Simulation summary

- missing oxygen atom in amorphous In-Al oxide with an In-to-Al atomic ratio of 2:1: r²SCAN (remark: a learned potential made the glass; not checked against measurements; the RPA puts such levels lower in energy; leaves out sites that trap nothing; some of its traps are shallow in r2SCAN, and may ionise in a larger cell) σ of ε(+2/0) over sites 0.44 eV, standard deviation of the (+2/0) charge transition level over sites, after any downhill hop in each charge state 0.23 eV, standard deviation over sites of the +2/0 transition level, both charges at one site 0.26 eV
- single H trapped at an O vacancy in amorphous In–W–O with an In:W cation ratio of 14:1: DD-PBE0 (remark: a learned potential made the glass; not checked against measurements; single trapped electrons weren't searched, and may be lower in hybrids; some of its traps are shallow in r2SCAN, and may ionise in a larger cell; leaves out sites that trap nothing; at some sites another trap is over 1 eV lower) σ of ε(+1/-1) over sites 0.31 eV, standard deviation of the (+1/-1) charge transition level over sites, after any downhill hop in each charge state 0.23 eV